Computed values

crystal & space group & system & method & D(E) averaged from about 0.4 eV below to about 0.4 eV above E$_{F}$ [states/eV per atom] \\
\hline
ZrNi$_{2}$In$_{5}$ & C2/m & Co$_{\mathrm{Ni}}$, 1 in 8 & DFT (LDA) & 0.434 \\